Simulation summary

Formula  Space group  Theory  Remark  Mixing energy relative to Ge$_3$SiO$_8$ and Sn$_3$SiO$_8$ in the C2 structure [meV atom⁻¹]
monoclinic ordered Sn$_{0.5}$Ge$_{0.25}$Si$_{0.25}$O$_2$  C2  PBE  doubtful: the cell and its end members may not have kept one structure  -4.963